DFT results

Q: What does r2SCAN+rVV10 give for a short-circuited RuO2(100)/Hf0.5Zr0.5O2(001)/RuO2(100) capacitor with a polar Pca2_1 film and O-terminated electrodes (8 cation planes thick, ordered alloy, rutile RuO2 strained to fit the film, abrupt single-domain model, polarization counted from cubic fluorite, with 1/2 O added and 1/2 H added for each outermost cation at its top interface, polarized toward the top interface, planes counted from the interface that the polarization points away from) (remark: not checked against measurements)?
A: The mean cation Bader charge in cation plane 7 is 2.66 e and the mean cation Bader charge in cation plane 8 is 2.65 e.